When the band of the antisymmetric Hf-Cl stretch of Cl bonded to Hf (one mode per cell) at the reacting site after the step Mg-O-H* + HfCl4 → Mg-O-HfCl3* + HCl (earlier: MgCp2 binds at O-H and loses Cp as CpH, then H2O replaces the grafted group's Cp with OH, releasing CpH) on low-cristobalite SiO2(101) (single-silanol coverage: 4.9 nm⁻²) (1.6 nm² surface cell) is calculated with r2SCAN+rVV10 (remark: the product may have lower forms), the mean bond distance of the stretching bonds is 2.333 Å and the Cartesian IFC between the bonded atoms in the bond direction is 15.2 eV/Å².
When the band of the O-H stretch of weakly hydrogen-bonded OH bonded to two Hf (the higher in wavenumber of 2 such; one mode per cell) at the reacting site after the step O-H* + (O)2HfCl2* → (O)3HfCl* + HCl (earlier: HfCl4 binds at O-H and loses Cl as HCl, then the grafted group loses Cl as HCl to another O-H; one surface proton had also moved) on (001) facet of monoclinic HfO2 hydroxylated to 7.6 bridging OH sites per nm² (1.1 nm² surface cell) is calculated with rev-vdW-DF2 (remark: the product may have lower forms), the mean bond distance of the stretching bonds is 0.977 Å.